Simulation summary

With r2SCAN meta-GGA, we obtain for the (11-20) surface of Ag4CuIn (P3m1) (4.4 Å film) a surface energy of 0.9 J/m2. With r2SCAN+rVV10, we obtain for the (010) surface plane of C54 Al<sub>2</sub>Ru (slab thickness = 12.0 Å) (remark: doubtful: it includes the strain energy of another functional's geometry) a surface energy of 2.8 J/m2. Calculations on the (11-20) surface plane of ordered LiBa<sub>0.5</sub>Sr<sub>0.5</sub>Sb (#164) (slab thickness = 9.7 Å) with r2SCAN meta-GGA yield a surface energy of 0.6 J/m2. With BEEF-vdW, we obtain for the (11-20) surface plane of Ag<sub>5</sub>Cu<sub>2</sub> (#166) (slab thickness = 7.0 Å) (remark: doubtful: it includes the strain energy of another functional's geometry) a surface energy of 0.9 J/m2. Calculations on the (11-20) surface plane of C<sub>3</sub>HfMoTa<sub>2</sub> (#160) (slab thickness = 6.2 Å) with SevenNet-l3i5 (machine-learned potential) yield a surface energy of 2.6 J/m2. Calculations on the (100) surface of In3GaP4 (I-42m) (11.5 Å film) with DFT-LDA (remark: doubtful: it includes the strain energy of another functional's geometry) yield a surface energy of 1.1 J/m2. With DFT (PBEsol), we obtain for the (110) surface plane of LuS<sub>3</sub>Y (#63) (slab thickness = 3.6 Å) a surface energy of 1.0 J/m2. Calculations on the (110) surface plane of Ir<sub>5</sub>ScTi<sub>4</sub> (#123) (slab thickness = 8.3 Å) with optPBE-vdW (remark: doubtful: it includes the strain energy of another functional's geometry) yield a surface energy of 2.1 J/m2. With DFT (PBEsol), we obtain for the (10-10) surface of Ru3Co (P63/mmc) (9.1 Å film) a surface energy of 3.3 J/m2. With DFT-LDA, we obtain for the (110) surface plane of Ca<sub>4</sub>Mg<sub>5</sub>Sc (#123) (slab thickness = 10.7 Å) (remark: doubtful: it includes the strain energy of another functional's geometry) a surface energy of 0.8 J/m2. Calculations on the (100) surface plane of CeGeTi (#139) (slab thickness = 6.0 Å) with PET-OMat-S (machine-learned potential) yield a surface energy of 1.1 J/m2. With PBEsol+D3(BJ), we obtain for the (110) surface plane of ordered Mg<sub>0.5</sub>Cd<sub>0.5</sub>S<sub>0.5</sub>Se<sub>0.5</sub> (#123) (slab thickness = 13.6 Å) (remark: doubtful: it includes the strain energy of another functional's geometry) a surface energy of 0.7 J/m2. With r2SCAN meta-GGA, we obtain for the (010) surface plane of Al<sub>2</sub>Ca<sub>3</sub>Ga<sub>4</sub> (#12) (slab thickness = 6.6 Å) a surface energy of 1.0 J/m2. Calculations on the (311) surface plane of CrIr<sub>3</sub> (#221) (slab thickness = 3.4 Å) with DFT (PBEsol) yield a surface energy of 3.4 J/m2. With MACE-MPA-0 (machine-learned potential), we obtain for the (0001) surface of VSn2 (P6222) (7.3 Å film) a surface energy of 0.6 J/m2. Calculations on the (001) surface plane of NaCl-type CeO (slab thickness = 12.3 Å) with DFT-LDA (remark: doubtful: it includes the strain energy of another functional's geometry) yield a surface energy of 1.5 J/m2.